DFT results

formula	system	theory	remark	d(H–F) of the reacting pair at the TS [angstrom]	d(Mo–O) of the reacting pair at the TS [angstrom]	d(O–H) of the reacting pair at the TS [angstrom]	d(Mo–F) of the reacting pair at the TS [angstrom]
amorphous Al<sub>2</sub>O<sub>3</sub> with 7.2 OH/nm²	reaction O-H* + MoOF4 → O-MoOF3* + HF at a full inhibitor layer of aniline (bound by aniline + OH* → C6H6N* + H2O; 4.5 per nm²), less one molecule per cell,, in-plane cell area 1.11 nm²	r2SCAN+rVV10	one patch of a glass that a learned potential made; the slab has a lower form	1.13	2.38	1.26	2.18